DFT results

CaBi2Te4 (R-3m), holes in the valence band by HSE06 with spin–orbit coupling → peak τ-scaled power factor σS²/τ at room temperature 3.3 ×10¹⁰ W/(m K² s), peak τ-scaled power factor σS²/τ at 600 K 7.1 ×10¹⁰ W/(m K² s), peak τ-scaled power factor σS²/τ at 900 K 10 ×10¹⁰ W/(m K² s)
AgHfF5 (Immm), electrons by HSE06 with spin–orbit coupling → peak τ-scaled power factor σS²/τ at room temperature 3.3 ×10¹⁰ W/(m K² s), peak τ-scaled power factor σS²/τ at 600 K 9.2 ×10¹⁰ W/(m K² s), peak τ-scaled power factor σS²/τ at 900 K 16 ×10¹⁰ W/(m K² s)
SrZrV2O8 (P-3m1), conduction-band electrons by r²SCAN with spin–orbit coupling → peak τ-scaled power factor σS²/τ at room temperature 10 ×10¹⁰ W/(m K² s), peak τ-scaled power factor σS²/τ at 600 K 25 ×10¹⁰ W/(m K² s), peak τ-scaled power factor σS²/τ at 900 K 34 ×10¹⁰ W/(m K² s)
K2Pt(CN)6 (potassium hexacyanoplatinate) (P-31m), conduction-band electrons by r²SCAN with spin–orbit coupling (remark: The electrons are so heavy that they may hop rather than move in bands, which the calculation assumes) → peak τ-scaled power factor σS²/τ at room temperature 6.1 ×10¹⁰ W/(m K² s), peak τ-scaled power factor σS²/τ at 600 K 4.1 ×10¹⁰ W/(m K² s), peak τ-scaled power factor σS²/τ at 900 K 2.9 ×10¹⁰ W/(m K² s)
Pb3Ga3Ge2SbO14 (P321), holes in the valence band by r²SCAN with spin–orbit coupling → peak τ-scaled power factor σS²/τ at room temperature 6.9 ×10¹⁰ W/(m K² s), peak τ-scaled power factor σS²/τ at 600 K 9.0 ×10¹⁰ W/(m K² s), peak τ-scaled power factor σS²/τ at 900 K 9.2 ×10¹⁰ W/(m K² s)
Sr2CaAs2 (Ibam), conduction-band electrons by r²SCAN with spin–orbit coupling → peak τ-scaled power factor σS²/τ at room temperature 9.4 ×10¹⁰ W/(m K² s), peak τ-scaled power factor σS²/τ at 600 K 26 ×10¹⁰ W/(m K² s), peak τ-scaled power factor σS²/τ at 900 K 38 ×10¹⁰ W/(m K² s)
RbGaH2AsO4F3 (C2/c), conduction-band electrons by HSE06 with spin–orbit coupling → peak τ-scaled power factor σS²/τ at room temperature 3.0 ×10¹⁰ W/(m K² s), peak τ-scaled power factor σS²/τ at 600 K 8.3 ×10¹⁰ W/(m K² s), peak τ-scaled power factor σS²/τ at 900 K 15 ×10¹⁰ W/(m K² s)
PbSb2Te4 (R-3m), conduction-band electrons by r²SCAN with spin–orbit coupling (remark: The undoped crystal's own electrons and holes change the coefficient by 10 μV/K or more up to 10¹⁸ per cm³ at 300 K, up to 10¹⁹ at 600 K and up to 10²⁰ at 900 K, and the second set's often at heavier doping and lower temperature too. Those values, of which some even have their sign reversed, hang on the gap, and on giving electrons and holes the same relaxation time. r2SCAN usually makes a gap too narrow. HSE06 gives these bands a gap of 0.12 eV) → peak τ-scaled power factor σS²/τ at room temperature 19 ×10¹⁰ W/(m K² s), peak τ-scaled power factor σS²/τ at 600 K 55 ×10¹⁰ W/(m K² s), peak τ-scaled power factor σS²/τ at 900 K 84 ×10¹⁰ W/(m K² s)